DFT results

Within r2SCAN meta-GGA, colquiriite-type LiCaCrF₆ (remark: the magnetic order is undecided) is found to have a magnetization M of 0.33 μB per atom.
Within r2SCAN+rVV10, BaMn2Bi2 in I4/mmm is found to have a magnetization M of 0.00 μB per atom.